Computed values

compound, symmetry, case, functional, result
In2GeSTe2, No. 156, -, MGGAC, mean density of states in a window of roughly ±0.2 eV centred on EF 0.226 states/eV per atom
CaCo2Ge2, No. 139, -, optB88-vdW, mean density of states in a window of roughly ±0.2 eV centred on EF 0.466 states/eV per atom
Ni6TaSb, Cmmm, -, DFT-r2SCAN, mean density of states in a window of roughly ±0.2 eV centred on EF 0.516 states/eV per atom
V4AuSnC2, P-6m2, -, r2SCAN+SOC, mean density of states in a window of roughly ±0.2 eV centred on EF 0.648 states/eV per atom
hexagonal diamond Sn, P63/mmc, -, DFT (LDA), mean density of states in a window of roughly ±0.2 eV centred on EF 0.065 states/eV per atom
Ti2Ni, I4/mmm, -, DFT-PBEsol, mean density of states in a window of roughly ±0.2 eV centred on EF 0.757 states/eV per atom; ⟨vF⟩ 3.376 10⁵ m/s
Ge9C, No. 160, "+1.6% uniaxial strain along [0001], other dimensions held", DFT (LDA), mean density of states in a window of roughly ±0.2 eV centred on EF 0.081 states/eV per atom
La2PtZnSi2, No. 187, -, DFT-PBEsol, mean density of states in a window of roughly ±0.2 eV centred on EF 0.790 states/eV per atom; arithmetic mean of the Voigt and Reuss shear moduli 43.65 GPa; E_VRH 113.2 GPa; elastic stiffness coefficient c11 165.1 GPa; elastic stiffness coefficient c12 64.22 GPa; elastic stiffness coefficient c13 68.32 GPa
NbV2C2, R-3m, -, DFT-PBEsol, mean density of states in a window of roughly ±0.2 eV centred on EF 0.520 states/eV per atom; arithmetic mean of the Voigt and Reuss shear moduli 137.3 GPa; E_VRH 347.6 GPa; elastic stiffness coefficient c11 483.1 GPa; elastic stiffness coefficient c12 113.8 GPa; elastic stiffness coefficient c13 148.8 GPa
BaCdAl, No. 139, on the lattice of BaMgAl, DFT-PBEsol, mean density of states in a window of roughly ±0.2 eV centred on EF 0.642 states/eV per atom
CdCoNiPb, No. 216, -, r2SCAN-L, mean density of states in a window of roughly ±0.2 eV centred on EF 0.418 states/eV per atom; ⟨vF⟩ 5.220 10⁵ m/s; spin polarization near the Fermi level -16.87 %; highest spin moment of any atom 1.399 μ_B
RuPdZnGa, No. 216, -, DFT-HSE06, mean density of states in a window of roughly ±0.2 eV centred on EF 0.260 states/eV per atom; ⟨vF⟩ 8.415 10⁵ m/s